Simulation summary

PET-OMat-S (machine-learned potential) predicts that trigonal MoHf2C3 (space group P3m1) has a C44 of 36.54 GPa, a ν (Hill average) of 0.394, a polycrystalline longitudinal elastic wave velocity v_l of 4.960 km s⁻¹, an isotropic aggregate V_S of 2.078 km s⁻¹ and a Debye temperature Θ_D from the average sound velocity of 284.9 K. HSE06 hybrid DFT predicts that hexagonal NiInBi (space group P63mc) has a theoretical bandgap energy of 0.00 eV. vdW-DF2 predicts that rhombohedral Sn2GeSi7 (space group R3m) (remark: doubtful: it includes the strain energy of another functional's geometry) has a formation energy from the elements of 0.20 eV/atom. DFT (PBEsol) predicts that Ca2Zn2In (space group Immm) has a formation energy from the elements of -0.35 eV/atom. DFT (PBEsol) gives hexagonal VNiSi (space group P63/mmc) a wavenumber of the lowest-lying optical phonon at the Brillouin zone centre (negative if imaginary) of 30.39 cm^-1. mTASK gives tetragonal NaHgBiS4 (space group I-4) a theoretical bandgap energy of 1.63 eV. r2SCAN meta-GGA gives rhombohedral Ga4AlN2As3 (space group R3m) (+1% biaxial strain in the (0001) plane) an a-axis length of 3.730 Å, a c-axis length of 45.27 Å, a calculated density of 5.101 g cm⁻³, a mean nearest-neighbour (NN) spacing of 2.152 Å, a smallest first-neighbour distance of aluminum of 1.870 Å and a longest center-to-vertex distance in the Al coordination polyhedron of 1.870 Å. PET-OMat-S (machine-learned potential) gives rhombohedral Ti3Ga2 (space group R-3m) a formation energy from the elements of -0.36 eV/atom.